DFT results

formula  space group  system  method  mean atomic volume [Å^3/atom]
MnO₄PbSi  Pnma  -  PBE+U  14.7
Pb2HfRuO6  Fm-3m  -  GGA-PBEsol  13.0
Hf₃O₈Sn  Amm2  ε_biax = +1.2% in the (001) plane  LDA  10.9
Ag₂MoO₆Ti  P4/mmm  -  CHGNet 0.3.0 (machine-learned potential)  12.1